With PBEsol on r²SCAN+rVV10 geometries, we obtain for a vacuum-separated Hf₀.₅Zr₀.₅O₂ (001) slab containing 6 cation layers and constructed from the monoclinic structure (space group P21/c) (alternate Hf and Zr planes, 2×1 cell, no passivation, 2 Dy for Hf and 1 V_O per 53 Å² of cell area, dopants in the topmost cation layer of the face with the lower vacuum level before doping) (remark: the same calculation in r2SCAN+rVV10 missed its lab check) a segregation energy from the film's middle (negative if favorable) of -0.777 eV per Dy.